With GGA-PBEsol, we obtain for MgScHfFe(110) (#99) (10.8 Å film) an electronic density of states near the Fermi level (within about 0.2 eV) of 0.742 states/eV per atom.
Calculations on a neutral strontium-on-calcium antisite defect (next to 3 Ca, 1 Sr and 12 Zn) in SrCa3Zn8 (#156) (36-atom cell, from the pure elements) with vdW-DF3-opt1 (remark: doubtful: it includes the strain energy of another functional's geometry) yield an E_f of 0.2 eV.
Calculations on AgIn2SbTe2 (#119) with r²SCAN yield an average volume per atom of 34 Å³ per atom.
Calculations on an iridium-for-aluminum substitution (6-fold site) in delta-Pd2Al3 (1 in 18) with r²SCAN yield an energy of substitution of 2.7 eV.
With r2SCAN+SOC, we obtain for NbW5Mo4(110) (#123) (8.9 Å film) an electron work function of 4.7 eV.
With r2SCAN+rVV10, we obtain for a scandium-for-hafnium substitution in cubic hafnium pyrovanadate (#205) (1 in 4) a cell spin magnetic moment of 1 μ_B and a largest on-site spin moment of 0.078 μ_B.
Calculations on a magnesium-for-aluminum substitution in Ga2AlN2As (#44) (1 in 5) with mBEEF (remark: doubtful: it includes the strain energy of another functional's geometry) yield an energy of substitution of -0.1 eV.
Calculations on Sn2Ge5Si (Pmm2) with HSE yield a calculated widest band gap in the vicinity of the Fermi level of 0.211 eV and a calculated electronic gap between occupied and empty levels of 0.211 eV.
Calculations on an iron-for-nickel substitution in HfRuNiZn (#47) (1 in 8) with GGA-PBEsol yield an electronic density of states near the Fermi level (within about 0.4 eV) of 0.383 states/eV per atom, a spin polarization ratio near the Fermi energy of -19.02 %, a cell spin magnetic moment of 0.855 μ_B and a largest on-site spin moment of 1.034 μ_B.
With AM05, we obtain for Al2MnWO8 (#65) a largest on-site spin moment of 2.641 μ_B.
With optB88-vdW, we obtain for tetragonal dichromium boride an electronic density of states near the Fermi level (within about 0.4 eV) of 0.848 states/eV per atom.
Calculations on Fe2CoPt5Ni4 (#1) with r²SCAN yield an average volume per atom of 13 Å³ per atom.